Q: What does HSE06 on r2SCAN geometries give for vacancy on the Si sublattice at the C core of the 90° Shockley partial in the basal plane of SiC (silicon carbide) (space group P6_3mc) (4H polytype, Burgers vector 1/3⟨1-100⟩, line along ⟨11-20⟩, glide plane (0001), core structure: glide set, with the single-period reconstruction, one defect per 12.3 Å of line) (remark: not checked against measurements; a neighbour fills the vacancy at the core or in the bulk)?
A: The most stable charge state at the dislocation core with the Fermi level at mid-gap is 0.00 e, the thermodynamically stable defect charge state in bulk, midgap Fermi level is 1 e, the charge transition level ε(+2/0) at the dislocation core, relative to the bulk VBM is 1.23 eV, the (+2/+1) transition level above the bulk valence band maximum for the defect in bulk material is 1.31 eV, the (+1/-1) transition level above the bulk valence band maximum for the defect in bulk material is 2.05 eV and the (-1/-2) transition level above the bulk valence band maximum for the defect in bulk material is 2.41 eV.

Task: estimate the DD-PBE0 on r2SCAN geometries result for a single interstitial Li atom in a-SiO2 (electron chemical potential at midgap) (remark: not checked against measurements; a learned potential made the glass).
Answer: energetically favoured charge state 1 e

Q: What does r2SCAN give for a single interstitial Cu atom in a-Y2Si2O7 (electron chemical potential at midgap) (remark: not checked against measurements; a learned potential made the glass)?
A: The energetically favoured charge state is 1 e.

Q: What does r2SCAN give for an extra Zn atom in organosilicate glass (SiCOH) with two methyl groups to three Si (Fermi level at mid-gap) (remark: not checked against measurements; the glass is a bond-switching model; no lower charge was tried)?
A: The energetically favoured charge state is 0.00 e.

Q: What does DD-PBE0 on r2SCAN geometries give for an extra K atom in organosilicate glass (SiCOH) with one methyl group to each Si (Fermi level at mid-gap) (remark: not checked against measurements; the glass is a bond-switching model)?
A: The energetically favoured charge state is 1 e.

Task: estimate the PBEsol on r2SCAN geometries result for a single interstitial Sc atom in a-SiO2 (electron chemical potential at midgap) (remark: not checked against measurements; a learned potential made the glass).
Answer: energetically favoured charge state 1 e

Task: estimate the DD-PBE0 on r2SCAN geometries result for a single Li impurity atom in a borosilicate glass of composition four B to 15 Si (electron chemical potential at midgap) (remark: not checked against measurements; the glass is a bond-switching model).
Answer: energetically favoured charge state 1 e

Q: What does HSE06 on r2SCAN geometries give for V_Si at the core of an interstitial Frank partial dislocation in Si (silicon) (space group Fd-3m) (Burgers vector 1/3⟨111⟩, line along ⟨110⟩, fault plane (111), core structure: 5/7 ring, with every atom fourfold, one defect per 15.4 Å of line) (remark: not checked against measurements)?
A: The most stable charge state at the dislocation core with the Fermi level at mid-gap is 0.00 e, the thermodynamically stable defect charge state in bulk, midgap Fermi level is 0.00 e, the charge transition level ε(+1/0) at the dislocation core, relative to the bulk VBM is 0.36 eV, the (+2/+1) transition level above the bulk valence band maximum for the defect in bulk material is 0.08 eV, the (+1/0) transition level above the bulk valence band maximum for the defect in bulk material is 0.12 eV and the (0/-1) transition level above the bulk valence band maximum for the defect in bulk material is 0.79 eV.

Q: What does r2SCAN give for an extra Cu atom in amorphous TeO2 (Fermi level at mid-gap) (remark: not checked against measurements; a learned potential made the glass)?
A: The energetically favoured charge state is 1 e.

Task: estimate the DD-PBE0 on r2SCAN geometries result for a single interstitial Na atom in a-La2O3 (electron chemical potential at midgap) (remark: not checked against measurements; a learned potential made the glass).
Answer: energetically favoured charge state 1 e

Task: estimate the r2SCAN+rVV10 on r2SCAN geometries result for an extra La atom in amorphous ZrO2 (Fermi level at mid-gap) (remark: not checked against measurements; a learned potential made the glass).
Answer: energetically favoured charge state 3 e

Q: What does r2SCAN+rVV10 on r2SCAN geometries give for interstitial Cu in a-SiN:H with 20 at.% H (electron chemical potential at midgap) (remark: not checked against measurements; the glass is a bond-switching model; the guest binds to a flaw of the glass in some cells)?
A: The energetically favoured charge state is 1 e.

Q: What does r2SCAN+rVV10 on r2SCAN geometries give for an extra Al atom in amorphous SiO2 of low density (Fermi level at mid-gap) (remark: not checked against measurements; the glass is a bond-switching model; a higher charge may be more stable)?
A: The energetically favoured charge state is 1 e.

Q: What does r2SCAN+rVV10 on r2SCAN geometries give for an Co-atom interstitial in amorphous SiCN:H film material with hydrogen concentration of 39 at.% (electron chemical potential at midgap) (remark: not checked against measurements; the glass is a bond-switching model)?
A: The energetically favoured charge state is 0.00 e.

Task: estimate the DD-PBE0 on r2SCAN geometries result for a single interstitial Sc atom in a-InGaZnO4 (electron chemical potential at midgap) (remark: not checked against measurements; a learned potential made the glass).
Answer: energetically favoured charge state 3 e

Task: estimate the HSE06 on r2SCAN geometries result for Al-site Si at a c-type TSD in AlN (aluminum nitride) (space group P6_3mc) (pure screw, b = [0001] along its own line, minimum-energy core found, single defect in a cell 10.0 Å long along the line) (remark: not checked against measurements).
Answer: most stable charge state at the dislocation core with the Fermi level at mid-gap 1 e, thermodynamically stable defect charge state in bulk, midgap Fermi level 1 e and charge transition level ε(+1/-1) at the dislocation core, relative to the bulk VBM 3.26 eV

Task: estimate the r2SCAN+rVV10 on r2SCAN geometries result for a single interstitial La atom in a-Si2N2O (electron chemical potential at midgap) (remark: not checked against measurements; a learned potential made the glass; the guest binds to a flaw of the glass in some cells).
Answer: energetically favoured charge state 1 e

Q: What does HSE06 on r2SCAN geometries give for Ga-site Al at a full basal ⟨a⟩ screw dislocation in GaN (gallium nitride) (space group P6_3mc) (Burgers vector 1/3⟨11-20⟩, line along ⟨11-20⟩, core structure: shuffle set, in the middle of a six-membered ring, one defect per 12.7 Å of line) (remark: not checked against measurements)?
A: The most stable charge state at the dislocation core with the Fermi level at mid-gap is 0.00 e and the thermodynamically stable defect charge state in bulk, midgap Fermi level is 0.00 e.

Q: What does PBEsol on r2SCAN geometries give for a single interstitial Mo atom in a-Zn2SiO4 (electron chemical potential at midgap) (remark: not checked against measurements; a learned potential made the glass; a higher charge may be more stable)?
A: The energetically favoured charge state is 3 e.

Q: What does PBEsol on r2SCAN geometries give for an interstitial Pb in fluorinated silica glass (SiOF) containing 7% F (electron chemical potential at midgap) (remark: not checked against measurements; the glass is a bond-switching model)?
A: The energetically favoured charge state is 1 e.

Q: What does HSE06 on r2SCAN geometries give for a single interstitial Ru atom in a-HfSiO4 (electron chemical potential at midgap) (remark: not checked against measurements; a learned potential made the glass)?
A: The energetically favoured charge state is 2 e.

Q: What does PBEsol on r2SCAN geometries give for a single interstitial Sb atom in a-SiO2 (electron chemical potential at midgap) (remark: not checked against measurements; a learned potential made the glass)?
A: The energetically favoured charge state is 0.00 e.

Q: What does PBEsol on r2SCAN geometries give for an extra K atom in H-free amorphous silicon oxycarbide with 9% C (electron chemical potential at midgap) (remark: not checked against measurements; the glass is a bond-switching model)?
A: The energetically favoured charge state is 1 e.

Task: estimate the PBEsol on r2SCAN geometries result for an interstitial Al atom in a-SiOₓ (x = 1.5) (electron chemical potential at midgap) (remark: not checked against measurements; the glass is a bond-switching model; no lower charge was tried).
Answer: energetically favoured charge state 0.00 e

Task: estimate the HSE06 on r2SCAN geometries result for Cr on Ga's site at the Ga core of the 90° Shockley partial in GaAs (space group F-43m) (Burgers vector 1/6⟨112⟩, line along ⟨110⟩, glide plane (111), core structure: glide set, with the double-period reconstruction, one defect per 16.0 Å of line) (remark: not checked against measurements).
Answer: most stable charge state at the dislocation core with the Fermi level at mid-gap 1 e, thermodynamically stable defect charge state in bulk, midgap Fermi level -1 e, (+1/0) transition level above the bulk valence band maximum for the defect in bulk material 0.09 eV and (0/-1) transition level above the bulk valence band maximum for the defect in bulk material 0.62 eV

Task: estimate the DD-PBE0 on r2SCAN geometries result for a single interstitial La atom in a-Al2SiO5 (electron chemical potential at midgap) (remark: not checked against measurements; a learned potential made the glass).
Answer: energetically favoured charge state 3 e

Task: estimate the HSE06 on r2SCAN geometries result for a single interstitial Al atom in a-TeO2 (electron chemical potential at midgap) (remark: not checked against measurements; a learned potential made the glass).
Answer: energetically favoured charge state 3 e

Q: What does r2SCAN give for an extra Mg atom in phosphosilicate glass with one P to eight Si (Fermi level at mid-gap) (remark: not checked against measurements; the glass is a bond-switching model; no lower charge was tried)?
A: The energetically favoured charge state is 0.00 e.

Task: estimate the PBEsol on r2SCAN geometries result for a single interstitial Cu atom in a-Y2O3 (electron chemical potential at midgap) (remark: not checked against measurements; a learned potential made the glass).
Answer: energetically favoured charge state 1 e

Task: estimate the HSE06 on r2SCAN geometries result for a single interstitial Al atom in a-InGaZnO4 (electron chemical potential at midgap) (remark: not checked against measurements; a learned potential made the glass).
Answer: energetically favoured charge state 3 e

Task: estimate the PBEsol on r2SCAN geometries result for a single interstitial Li atom in a-AlN (electron chemical potential at midgap) (remark: not checked against measurements; a learned potential made the glass).
Answer: energetically favoured charge state 1 e

Q: What does PBEsol on r2SCAN geometries give for a single Zn impurity atom in amorphous BN with sp² bonding (electron chemical potential at midgap) (remark: not checked against measurements; the glass is a bond-switching model; no lower charge was tried)?
A: The energetically favoured charge state is 0.00 e.